Calculated properties

| compound | symmetry | case | functional | result |
|---|---|---|---|---|
| rhombohedral ScNbPS₂ | R3m, No. 160 | biaxially strained by -1% in the (0001) plane | PBE+D3(BJ) | cell parameter a 3.468 Å; c lattice constant 26.37 Å; mass density 4.224 g/cm3; average nearest-neighbor distance ⟨dNN⟩ 2.477 Å; minimum first-shell distance around P 2.516 Å; maximum distance from P to its first-shell neighbors 2.646 Å |
| trigonal ordered Ga₀.₅Al₀.₅P | P3m1, No. 156 | - | DFT-PBEsol | cell parameter a 3.847 Å; c lattice constant 6.333 Å; mass density 3.245 g/cm3; average nearest-neighbor distance ⟨dNN⟩ 2.360 Å; minimum first-shell distance around Ga 2.360 Å; maximum distance from Ga to its first-shell neighbors 2.365 Å |